Simulation summary

Hf3S8Zr in R-3m / LDA (remark: doubtful: it includes the strain energy of another functional's geometry) / formation energy -1.79 eV/atom
PtSi3TiW in Amm2 / LDA (remark: doubtful: it includes the strain energy of another functional's geometry) / formation energy -0.41 eV/atom
Co2O in Pnnm / RPA@PBEsol (remark: doubtful: it includes the strain energy of another functional's geometry) / formation energy -0.26 eV/atom
Ga2YZn2 in I4/mmm / AM05 (remark: doubtful: it includes the strain energy of another functional's geometry) / formation energy -0.44 eV/atom
AsLiSr in P6_3/mmc / r2SCAN+rVV10 (remark: doubtful: it includes the strain energy of another functional's geometry) / formation energy -1.22 eV/atom
BiHfO6Sr2 in P2_1/c / BLYP (remark: doubtful: it includes the strain energy of another functional's geometry) / formation energy -2.61 eV/atom
Ni3PdSc4 in R-3m / r²SCAN / formation energy -0.59 eV/atom
Co4NbTi in P4_122 / r²SCAN (remark: doubtful) / formation energy -0.16 eV/atom
Pt2ZnSi2 in C2/m / vdW-DF2 / formation energy -0.36 eV/atom
Al2LuO6Y in P4/mmm / SevenNet-l3i5 (machine-learned potential) / formation energy -3.17 eV/atom
MgCd3S2Se2 in R3m / r²SCAN / formation energy -0.88 eV/atom
VTi2C2 in P63/mmc / MACE-MPA-0 (machine-learned potential) / formation energy -0.57 eV/atom